Simulation summary

PBEsol run on CrCoPt2 intermetallic (space group I4/mmm), (100)-oriented surface, film thickness 5.6 Å (remark: not the ground state) finished: density of electronic states g(E) within roughly 0.2 eV on either side of the Fermi level = 1.449 states/eV per atom, spin polarization near E_F = 13.07 %, largest single-site spin moment (m_max) = 2.917 μB
optB88-vdW run on LiNi2Si (space group Fm-3m), (110) surface, 5.8 Å film (remark: doubtful: it includes the strain energy of another functional's geometry) finished: specific surface energy = 1.5 J/m2